Simulation summary

## tantalum (space group P4₂/mnm), beryllium diffusing interstitially
optB86b-vdW on r²SCAN geometries results
remark: not checked against measurements
dissolution energy of Be at the rate-limiting saddle point (reference: bulk beryllium): 2.30 eV